Computed values

PET-MAD-S 1.6 (machine-learned potential) gives alpha-zirconium (P6_3/mmc, No. 194) (+3% shear deformation between [11-20] and [0001]) a ΔE vs. the undeformed cell of 1.673 meV/atom and a shear stress of 0.712 GPa.

GW (G0W0@r2SCAN) predicts that Rb4Li2BiSb (Amm2, No. 38) (-1.5% strain applied along the [001] axis) has a theoretical band gap of 1.4 eV.